DFT results

Calculations on Ru₅Pt (space group P6̄2m, hexagonal) with HSE12s yield a density of states within about 0.4 eV of the Fermi level of 0.710 states/eV per atom.
With DFT (LDA), we obtain for Ca₆CuPtAu (space group P312, trigonal) a density of states within about 0.4 eV of the Fermi level of 0.577 states/eV per atom.
With rVV10, we obtain for Bi substituting for Te in VPt2Se4Te2 (space group C2/m) (1 in 6) (remark: doubtful: this method may have relaxed the cell to another structure than the given one) a density of states within about 0.4 eV of the Fermi level of 0.489 states/eV per atom, a spin polarisation near the Fermi level of 32.65 % and a net spin moment of the cell of 3.167 μB.
Calculations on La₂AgZn (space group Pm, monoclinic) with vdW-DF2 yield a density of states within about 0.4 eV of the Fermi level of 1.094 states/eV per atom.
With v2-sregTM, we obtain for TiBr₂I (space group Cmcm, orthorhombic) a density of states within about 0.4 eV of the Fermi level of 1.000 states/eV per atom and a largest spin moment on one atom of 0.112 μB.
With DFT-r2SCAN, we obtain for Nb₃HfV₂GeSi₂ (space group Amm2, orthorhombic) a density of states within about 0.4 eV of the Fermi level of 0.529 states/eV per atom, a spin polarisation near the Fermi level of 28.86 %, a largest spin moment on one atom of 1.392 μB and an energy of mixing from Nb3Hf3GeSi2 and Nb3V3GeSi2 in the P-62m structure of 39.91 meV/atom.
With DFT-HSE06, we obtain for Ge₂Si₂C (space group Cm, monoclinic) a density of states within about 0.4 eV of the Fermi level of 0.016 states/eV per atom.
With DFT-HSE06, we obtain for La₅In₂As (space group I4/mcm, tetragonal) a density of states within about 0.4 eV of the Fermi level of 0.741 states/eV per atom.
Calculations on Ga replacing Au (Ga_Au) in purple gold (AuAl₂) (12.5% Ga) with DFT (LDA) yield a density of states within about 0.4 eV of the Fermi level of 0.257 states/eV per atom.
With DFT-r2SCAN, we obtain for Pt₂NiCu₄ (space group C2/m, monoclinic) a density of states within about 0.4 eV of the Fermi level of 0.604 states/eV per atom.
Calculations on a neutral Ta vacancy (V_Ta) in TaWSe₃Te (space group P6̄m2, hexagonal) (36-atom cell) with DFT (LDA) yield a density of states within about 0.4 eV of the Fermi level of 0.356 states/eV per atom.
Calculations on Au replacing W (Au_W) in hexagonal WC (1 in 18) with DFT-r2SCAN yield a density of states within about 0.4 eV of the Fermi level of 0.201 states/eV per atom.
With rMS-RPBEl, we obtain for C replacing N (C_N) (site 1 of 3) in VW₅N₆ (space group P6̄m2, hexagonal) (1 in 24) a density of states within about 0.4 eV of the Fermi level of 0.470 states/eV per atom.
Calculations on the neutral Ba self-interstitial (Baᵢ) in Ba₂CuGa₇ (space group P4mm, tetragonal) (30-atom cell) with DFT-r2SCAN yield a density of states within about 0.4 eV of the Fermi level of 0.316 states/eV per atom.
Calculations on a neutral Sc vacancy (V_Sc) (4-fold site) in Sc₅Si₂Sb (space group Fmmm, orthorhombic) (32-atom cell) with DFT-r2SCAN yield a density of states within about 0.4 eV of the Fermi level of 1.008 states/eV per atom.
Calculations on Fe replacing Pt (Fe_Pt) in Pt₂Sn₃ (space group P6₃/mmc, hexagonal) (8.33% Fe) with DFT-HSE06 (remark: doubtful: differences from other cells or methods may come from unequal k-meshes, smearings or other settings) yield a density of states within about 0.4 eV of the Fermi level of 0.243 states/eV per atom.